We ran GGA-PBE on rhombohedral HfMg2SiO6 [R3, #146] (under uniaxial strain of +1.2% in the [0001] direction) and found that its V/N is 10.3 Å³ per atom.
We ran PW91 on cubic Mn2Zr [Fd-3m, #227] (lattice parameters set to ZrV2 values) and found that its density of states within about 0.2 eV of the Fermi energy is 1.136 states/eV per atom, its spin polarisation of the electronic states near the Fermi level is 50.83 % and its largest single-site spin moment (m_max) is 1.393 μ_B.
We ran r²SCAN on hexagonal copper(II) oxide (CuO) [P6_3mc, #186] and found that its density of states within about 0.2 eV of the Fermi energy is 1.121 states/eV per atom and its average vF is 2.314 10⁵ m/s.
In the lab, unstrained BaSnO3 (perovskite, Pm-3m) shows a band gap of 3.1 eV. When cubic perovskite barium tin oxide (under uniaxial strain of -0.5% in the [001] direction) is calculated with GLLB-SC, the calculated energy gap is 2.94 eV.
When orthorhombic CoPtFeMn [Pmmm, #47] is calculated with rSCAN, the V/N is 13.2 Å³ per atom.
We ran GLLB-SC on Mg2PBr [P-6m2] (+3% shear strain between [1-100] and [11-20]) and found that its me* is 0.33 m_e.
We ran PET-MAD-S 1.6+D3(BJ) (machine-learned potential) on trigonal Cd3S2Se [P3m1, #156] (-3% (0001) biaxial strain) and found that its V/N is 25.2 Å³ per atom.
We ran GGA-PBEsol on monoclinic Al2GaIn3Sb6 [Cm, #8] and found that its smallest first-neighbour distance of gallium is 2.648 Å and its d_max from Ga to its first coordination shell is 2.705 Å.